PBEsol run on α-gallium sesquioxide, Ni replacing Ga (Ni_{Ga}), charge state -1, 2 unpaired electrons finished: on-site force constant of Ni (softest direction) = 12.2 eV/Å², on-site force constant of Ni (intermediate direction) = 14.6 eV/Å², on-site force constant of Ni (stiffest direction) = 14.6 eV/Å²
r²SCAN run on zinc-blende InP (F-43m), interstitial Ni, charge +1, 1 unpaired electron finished: on-site force constant of Ni (softest direction) = 2.2 eV/Å², on-site force constant of Ni (intermediate direction) = 3.9 eV/Å², on-site force constant of Ni (stiffest direction) = 6.2 eV/Å²